- CHCHCCH* → CHCHCC* + H* on Ru(10-15): harmonic transition-state theory on r²SCAN+rVV10//rev-vdW-DF2 (remark: the same calculation in rev-vdW-DF2 missed its lab check on barriers) lg(k_fwd/s⁻¹) at 200 °C 8.9, lg(k_fwd/s⁻¹) at 300 °C 9.7, lg(k_fwd/s⁻¹) at 400 °C 10.3, log10 of the reverse rate coefficient in s⁻¹ per surface site at 300 °C, for unit coverages of the reacting species 6.0
- gas-phase CrO3 fragmenting into CrO2 and atomic oxygen: B2GP-PLYP-D3(BJ)//ωB97X-D3(BJ) (remark: not checked against measurements; the double hybrid and the other functionals disagree; spin-contaminated) BDE at 0 K 5.86 eV
- amorphous Si3N4 with 4.3 NH2 and 4.3 NH per nm², reaction nPrCOOH → C4H7O2* + H* (by O-H scission, opening one of the surface's Si-N bonds; nPrCOOH = butanoic acid), 1.16 nm² cell: ωB97M-V//r²SCAN+rVV10 (remark: r2SCAN+rVV10 missed its lab check on barriers; its edge-sharing tetrahedra may be unusually reactive; one patch of a glass that a learned potential made; the slab has a lower form) ΔE‡ (from the adsorbed state) 0.43 eV, transition-state level, with the zero of energy at the separated reactants -0.65 eV
- H interstitial in amorphous In-Zn-O (In:Zn = 1:5): DD-PBE0 (remark: a learned potential made the glass; not checked against measurements; in r2SCAN it would probably ionise first at some sites; a larger cell would probably lower r2SCAN's barrier at some sites) SD over sites of the lowest one-hop barrier, H moving among the metal atoms, q = -1 0.40 eV
- clean Cu(111) surface, tricarbonyl(2,3-dimethylbutadiene)ruthenium adsorbed on a full inhibitor layer of 3-hexyne (bound by hexyne → C6H9* + ½ H2; 2.7 per nm²), less one molecule per cell,, at a gas pressure of 10 Pa, in a 1.48 nm² simulation cell: transition-state theory on rev-vdW-DF2//r²SCAN+rVV10 (remark: not checked against measurements; with estimated vibrations) log10 of the equilibrium fractional coverage by the intact molecule at 250 °C, ignoring reactions -8.3
- initially bare α-quartz SiO2(0001), closed by siloxane bridges, after adsorbing 0.7 HF per nm², reaction HF(g) → HF(surface, split or whole), 1.44 nm² cell: RPBE//r²SCAN+rVV10 (remark: not checked against measurements; a rebuilt layer, which a real surface needn't reach) average ΔE of reaction over the coverage range from zero to the present coverage -1.19 eV
- Si2N2O (Cmc21), O on N's site next to interstitial H, charge +1, spin 1/2, about C1 symmetry, nucleus: H with 2 O at 2.34 to 2.42 Å and 2 N at 2.52 to 2.53 Å, part of the defect and with the most spin: DD-PBE0 on HSE06 geometries (remark: this charge is never the stable one) isotropic hyperfine constant a of the ¹H nucleus 1421 MHz, electron–nuclear dipolar coupling A_dip of ¹H (A∥ = A_iso + 2A_dip) 1.12 MHz, integrated spin magnetization in the atom's Voronoi volume 0.856 electrons
- bilayer of WSSe (S-W-Se from the bottom) sliding from AbA BaB to AbA CbC stacking, stacking sequence read from the bottom up, capital letters denote anions: rev-vdW-DF2 (remark: not checked against measurements; sensitive to the choice of valence shells) Eb per unit area between layers stacked AbA BaB 22.88 meV Å⁻², energy barrier for sliding out of AbA BaB stacking 26.59 meV per unit cell, energy barrier per unit area for sliding out of AbA BaB stacking 2.936 meV Å⁻², sliding energy barrier from AbA CbC stacking 4.02 meV per unit cell, peak shear stress between the layers on leaving the AbA BaB registry 622 MPa
- S substituting for Co at the coincidence interface of Si-terminated CoSi2(111) with Ta-terminated WC-type TaN(0001), most stable site, one solute atom per 0.86 nm², matched at 7:12 surface cells, rotated by 10.9°, TaN strained by -2.2% and -2.2%: DFT (r2SCAN) (remark: an idealized interface, with no sites tried inside the TaN) smallest S-Si spacing around the S solute 2.39 Å, smallest S-Ta spacing around the S solute 2.41 Å, Bader charge of the S solute -1.20 e, Voronoi polyhedral volume of the S solute atom 15.4 Å³
- HZO (HfZrO4) (Pc), V_O-Al_Hf pair, polar orthorhombic phase, alternating Hf/Zr (001) layers, charge state -1, O site coordinated by 2 Hf (2.13–2.25 Å) and 2 Zr (2.13–2.26 Å): DFT (r2SCAN) (remark: such values missed their lab check) O 1s EB(defective) − EB(pristine) in the initial-state picture for an atom 3.0 Å from the defect centre -0.30 eV, O 1s EB(defective) − EB(pristine) in the initial-state picture for an atom 3.1 Å from the defect centre -0.14 eV, O 1s EB(defective) − EB(pristine) in the initial-state picture for an atom 3.3 Å from the defect centre -0.01 eV, O 1s EB(defective) − EB(pristine) in the initial-state picture for an atom 3.7 Å from the defect centre -0.08 eV, O 1s EB(defective) − EB(pristine) in the initial-state picture for an atom 4.3 Å from the defect centre -0.23 eV
- Mo(110) with half a monolayer of O adsorbed at three-fold hollows in a (2×1) pattern, surface Mo atom (bonded to 2 O and 10 Mo, and to C of the adsorbate; 0.9 Å below the adsorbate-free surface's top heavy atom) beside intact adsorbed hexafluoroacetylacetone (enol), 0.89 nm⁻² coverage: PBEsol ΔSCF on r²SCAN+rVV10 geometries (remark: its lab check passed, but had no case like this; at best metastable, as a reacted form is lower) BE(Mo 3d5/2) relative to the Fermi edge with single-line experimental calibration 228.25 eV, Mo 3d5/2 relative binding energy (substrate line set to zero) 0.35 eV
- Al7 B1 N8 (Cm), O_N center, chemically ordered alloy, host site 2a with 1 B/3 Al coordination, d_avg = 1.83 Å, in the growth limit that most favors the defect, μ_O = -5.16 eV and μ_N = -2.73 eV vs. the elements: r²SCAN with HSE06 band edges (remark: a lower state may be missing; the host itself is unstable; the chemical potentials are unsure; not checked against measurements) E_form at the VBM (q = +1) -3.12 eV, defect formation energy E^f for a mid-gap Fermi level -0.58 eV
- amorphous MoO3 with 4.1 OH/nm² (model of the native oxide on Mo), reaction Hf(NMe2)4 → Hf(NMe2)3* + NMe2* (Hf(NMe2)4 = tetrakis(dimethylamido)hafnium) at a full inhibitor layer of aniline (bound by aniline + OH* → C6H6N* + H2O; 2.7 per nm²), at a gas pressure of 10 Pa, in a 1.46 nm² simulation cell: transition-state theory on optB88-vdW//r²SCAN+rVV10 (remark: not checked against measurements; a structure isn't fully relaxed; from a constrained structure, not a true saddle; its electronic state is in doubt; one patch of a glass that a learned potential made; the product can fall back, so it assumes a further step that takes 1 s; with estimated vibrations) log10(r_net / s⁻¹) per site at 150 °C, competing reactions neglected -0.6, log10(r_net / s⁻¹) per site at 250 °C, competing reactions neglected -0.4, log10(r_net / s⁻¹) per site at 350 °C, competing reactions neglected -1.3
- 3R-MoS2 (R3m), interstitial B: r²SCAN+rVV10 with HSE06 band edges (remark: a lower state may be missing; a charge may not be stable) highest thermodynamically stable charge state 2 e
- O vacancy at the 180° domain wall on (010) in polar orthorhombic (Pca2₁) HfO2, Pbca-like wall, tetragonal mode reversed, polar layers in registry, charge state +2, defect at (0.25, 0.25, 0.25) in the nonpolar parent cell, 4-fold coordinated O site, one defect per 53 Å² of wall, wall motion with O passing through the cation plane: r²SCAN on r²SCAN+rVV10 geometries (remark: not checked against measurements) domain-wall motion barrier without the defect, for the same wall area 0.856 eV
- one Pd atom on suspended graphene with a C mono-vacancy under 2% tensile biaxial strain: RPBE on r²SCAN+rVV10 geometries (remark: not checked against measurements; leaving the opening costs more) barrier to cross the sheet from its landing position 2.92 eV
- gas-phase dissociation GaMe2(tBu)⁻ → GaMe2⁻ + tBu: ωB97M-V//ωB97X-D3(BJ) (remark: not checked against measurements; the ion is at best metastable) energy change on dissociation at 0 K 1.74 eV
- H-covered Si(001)-2×1, reaction Ge (second layer) + Si (top layer) → Ge (top layer) + Si (second layer) (direct exchange between the top two layers; the two bonded atoms swap places directly, with no adatom or vacancy to help), periodic surface cell, 2.36 nm²: HSE06-D3(BJ)//r²SCAN+rVV10 with a ωB97M-V cluster correction (remark: not checked against measurements; a bare dimer is flat rather than buckled in some state) energy of the products relative to the reactants 0.14 eV
- amorphous Al2O3 with 7.2 OH per nm², Cl atom (bonded to Ga; accepting an H bond from O; one of 3 alike) of intact adsorbed GaCl3, coverage 0.90 per nm²: r²SCAN on r²SCAN+rVV10 geometries (remark: one small patch, and a learned potential made the glass; the surface is metastable, as it has a lower form; a bond of the surface opens) ground-state Bader charge of Cl -0.59 e, Bader charge on Cl in the core-hole state, including the charge of the hole 0.12 e, extra electrons in the adsorbate's Bader volumes with the core hole relative to the ground state (overestimate of charge transfer) 0.12, difference between the highest and lowest initial-state Cl 2p3/2 shifts of like atoms 0.20 eV
- clean Co(0001) surface, bis(cyclopentadienyl)cobalt adsorbed on a full inhibitor layer of bis(dimethylamino)dimethylsilane (bound by SiMe2(NMe2)2 → SiC6H17N2* + ½ H2; 0.7 per nm²), at a gas pressure of 10 Pa, in a 1.47 nm² simulation cell: transition-state theory on rev-vdW-DF2//r²SCAN+rVV10 (remark: not checked against measurements; with estimated vibrations) log10 of the equilibrium fractional coverage by the intact molecule at 250 °C, ignoring reactions -3.3
- amorphous InGaZnO4 with a low mass density of 4.75 g cm⁻³, Ga atom (bonded to 4 O at 1.80 to 1.91 Å), melt-quench model no. 2, without defects: DFT (r2SCAN) (remark: such values missed their lab check; a learned potential made the glass) ⁷¹Ga quadrupole coupling constant (C_Q) -19.9 MHz, asymmetry ηQ of the quadrupole coupling tensor 0.79
- In2 Li1 Ru1 (Fm-3m): r²SCAN + Boltzmann transport with electron-phonon scattering (remark: this method missed its lab check) electron-phonon resistivity ρe-ph at T = 295 K 11.3 μΩ·cm, λ_mfp at 295 K, from ρλ/ρe-ph 8.79 nm
- amorphous form of Ga2O3, O atom (neighbours Ga at 1.84 Å (which has 4 O), Ga at 1.88 Å (4 O), Ga at 2.04 Å (4 O); 2.99 Å from the defect) at an O vacancy holding one H (charge 0; as H on metal; the missing O was bonded to 3 Ga; nearest metals Ga at 1.8 Å, Ga at 1.9 Å, Ga at 2.1 Å, Ga at 3.1 Å and Ga at 3.3 Å): HSE06 on r²SCAN geometries (remark: a learned potential made the glass; this form is never the stable one in HSE06) s-projected atomic spin population (PAW sphere) 0.015 electrons, p-orbital spin population in the atom's PAW sphere 0.069 electrons
- amorphous In-Ga-Zn oxide (In:Ga:Zn = 4:2:3), Ga atom (with a share of the trapped electrons; neighbours O at 1.86, 1.87 and 1.90 Å; nearest metal In at 2.66 Å; 3.66 Å from the defect) at an O vacancy holding one H (charge -1; as H on metal; the missing O was bonded to 2 In and 1 Ga; nearest metals Ga at 1.7 Å, In at 2.1 Å, Zn at 2.7 Å, In at 3.4 Å and Zn at 3.5 Å): HSE06 on r²SCAN geometries (remark: such values missed their lab check; a learned potential made the glass; it may ionize in a larger cell; metals trap two of the electrons, and in HSE06 such forms are almost never as stable as charge +1; includes a lasting rearrangement of the glass) ⁷¹Ga quadrupole coupling constant (C_Q) 20.2 MHz, asymmetry ηQ of the quadrupole coupling tensor 0.65
- Sr-doped monoclinic Hf0.25Zr0.75O2 (P21/c) with Sr on 3.12% of cation sites and charge-compensating vacancies on 1.56% of O sites, fully relaxed, single Zr24Hf7SrO63 SQS: r²SCAN+rVV10 Q_Bader(Sr), mean 1.59 e, Q_Bader(Zr), mean 2.68 e, Q_Bader(Hf), mean 2.72 e, Q_Bader(O), mean -1.35 e
- wurtzite GaN (P63mc), B on Ga's site next to interstitial Li, in its lowest form at each charge: DD-r²SCAN (remark: not checked against measurements) lowest eigenvalue of the elastic dipole tensor in charge state +1, with the Fermi level at the VBM (positive for lattice expansion) -13.2 eV, second-largest principal value of the elastic dipole tensor Pij at q = +1 with the Fermi level at the valence band edge (positive sign for expansion) -9.0 eV, largest eigenvalue of the defect force-dipole tensor at charge +1, with the Fermi level at the valence band edge (positive when the defect expands the lattice) -8.7 eV
- a-InGaZnO (In:Ga:Zn = 3:1:2), In atom (bonded to 5 O at 2.07 to 2.23 Å), melt-quench model no. 5, without defects: LAK on r²SCAN geometries (remark: such values missed their lab check, which had only other elements; a learned potential made the glass) QCC C_Q for In-115 321 MHz
- interstitial O in a stack of orthorhombic Hf0.5Zr0.5O2 between W(001) electrodes with 6.0 more O per nm², 3.0 Å into the electrode, measured from interface 1, 7.5×10¹³/cm²: DFT (PBEsol) (remark: one site in one model; includes a wider rearrangement of the stack; only its sign was checked against measurements) shift in electron barrier height (positive if the EWF increases) -0.01 eV
- clean Si(001)-(2×1) surface, reaction SiH3CH3(g) → SiH2CH3* + H* (dissociative adsorption; SiH2CH3 goes to the Si atom and H to the Ga atom) at the two atoms of one dimer (bare Si and bare Ga), periodic surface cell, 2.36 nm²: r²SCAN+rVV10 Si-Si internuclear distance across the new bond in the optimized product structure 2.35 Å, formed H-Ga bond length in the final state (FS) 1.55 Å
- diamond-cubic Ge (Fd-3m), interstitial Ta, in the lowest form on its migration path: DFT (PBEsol) (remark: the same calculation in r2SCAN missed its lab check) trace of the relaxation volume tensor for q = +1, EF at the VBM 17.6 Å³, V_rel (q = +1, EF = CBM) 24.7 Å³
- the reaction AlH2I* → AlH2* + I* on Al/Ir-terminated IrAl(110): optB88-vdW//rev-vdW-DF2 (remark: the same calculation in rev-vdW-DF2 missed its lab check; a bond is so stretched that an adsorbate may be little more than its pieces; the barrier may be far too high, as the path may not begin at the reactant's lowest pose; the saddle is mainly another motion than the bond's breaking) activation barrier relative to the adsorbed reactant 0.57 eV
- GaN constrained to the flat-layered hexagonal structure with Sc (16.7% of total cations) segregated to every second cation layer along [0001], Ga40Sc8N48 cell at its equilibrium lattice parameters: r²SCAN+rVV10 a-axis lattice parameter 3.383 Å, c-axis lattice parameter 4.585 Å